Computed values

[GFN1-xTB (tight binding)] TaNb3Se8 [P2/m], +1.5% uniaxial strain along [100]: computed band gap = 0.0 eV